Calculated properties

TASK run on normal As-As bond with an extra O atom near the Al2O3/In0.5Ga0.5As(001) interface with As termination, 1.2 Å beneath the top (001) surface of In0.5Ga0.5As, As-terminated, in contact with Al2O3, interface 1 (remark: one site in one model; the passivant doesn't stay bonded at the defect; the defect moves or rebonds away from this site; includes a wider rearrangement of the stack; the same calculation in HSE06 missed its lab check) finished: 0/-2 CTL relative to the In0.5Ga0.5As VBM = 0.00 eV
HISS run on vacant Ga site near the interface of pseudomorphic In0.5Ga0.5As on InP(001), in In0.5Ga0.5As, 8.1 Å from interface 1, bonded to 4 As atoms (remark: one site in one model; a metastable level in HSE06; the defect moves or rebonds away from this site; the same calculation in HSE06 missed its lab check) finished: +3/+2 CTL relative to the In0.5Ga0.5As VBM = 0.37 eV
TASK run on single arsenic vacancy near the interface of fully strained In0.5Al0.5As on (001)-oriented In0.5Ga0.5As, In0.5Al0.5As side of interface 1, d = 5.1 Å, NN = 2 Al + 2 In (remark: one site in one model; a metastable level in HSE06; the same calculation in HSE06 missed its lab check) finished: +1/0 CTL relative to the In0.5Ga0.5As VBM = 0.80 eV, 0/-1 CTL relative to the In0.5Ga0.5As VBM = 0.55 eV